DFT results

single tantalum adatom at the B-type step edge, with its triangular microfacet, on osmium (0001) by RPBE (remark: the same calculation in r2SCAN+rVV10 missed its lab check on metal adatoms) -> adsorption energy at the step's foot, from the free atom (negative if bound) -7.850 eV
isolated Mn adatom at a close-packed step edge of Au(100) by r2SCAN+rVV10 (remark: this method missed its lab check on metal adatoms) -> adsorption energy at the step's foot, from the free atom (negative if bound) -3.750 eV
single niobium adatom at the B-type step edge, with its triangular microfacet, on rhodium (111) by r2SCAN+rVV10 (remark: this method missed its lab check on metal adatoms; the adatom is metastable, as it's lower once it enters or rearranges the surface; the slab's magnetism may be an artefact) -> adsorption energy at the step's foot, from the free atom (negative if bound) -7.724 eV
one Ti adatom at the A step of Pt(111), the step with a square microfacet by GGA-PBEsol (remark: the same calculation in r2SCAN+rVV10 missed its lab check on metal adatoms) -> adsorption energy at the step's foot, from the free atom (negative if bound) -8.494 eV
a single Ir adatom at a B step (with a triangular microfacet), with Co in every second site of its edge, of Ir(111) by RPBE (remark: the same calculation in r2SCAN+rVV10 missed its lab check on metal adatoms; the adatom is metastable, as it's lower once it enters or rearranges the surface; the added element's arrangement is assumed) -> adsorption energy at the step's foot, from the free atom (negative if bound) -5.562 eV
a single Pt adatom at an A step (with a square microfacet) of Al(111) by GGA-PBEsol (remark: the same calculation in r2SCAN+rVV10 missed its lab check on metal adatoms; the adatom is metastable, as it's lower once it enters or rearranges the surface) -> adsorption energy at the step's foot, from the free atom (negative if bound) -7.944 eV
a single Hf adatom at an A step (with a square microfacet) of Pd(111) by GGA-PBEsol (remark: the same calculation in r2SCAN+rVV10 missed its lab check on metal adatoms; the adatom is metastable, as it's lower once it enters or rearranges the surface) -> adsorption energy at the step's foot, from the free atom (negative if bound) -9.574 eV
single tungsten adatom at the B-type step edge, with its triangular microfacet, on copper (111) by GGA-PBEsol (remark: the same calculation in r2SCAN+rVV10 missed its lab check on metal adatoms; the adatom is metastable, as it's lower once it enters or rearranges the surface; functionals disagree on its spin) -> adsorption energy at the step's foot, from the free atom (negative if bound) -4.983 eV
a single Fe adatom at an A step (with a square microfacet) of Ag(111) by RPBE (remark: the same calculation in r2SCAN+rVV10 missed its lab check on metal adatoms) -> adsorption energy at the step's foot, from the free atom (negative if bound) -2.340 eV
one W adatom at the A step of Zr(0001), the step with a square microfacet by r2SCAN+rVV10 (remark: this method missed its lab check on metal adatoms; the adatom is metastable, as it's lower once it enters or rearranges the surface; the slab's magnetism may be an artefact) -> adsorption energy at the step's foot, from the free atom (negative if bound) -6.764 eV
a single Co adatom at a close-packed step of Ni(100) by r2SCAN+rVV10 (remark: this method missed its lab check on metal adatoms) -> adsorption energy at the step's foot, from the free atom (negative if bound) -4.545 eV
single titanium adatom at the B-type step edge, with its triangular microfacet, on cobalt (0001) by RPBE (remark: the same calculation in r2SCAN+rVV10 missed its lab check on metal adatoms) -> adsorption energy at the step's foot, from the free atom (negative if bound) -5.278 eV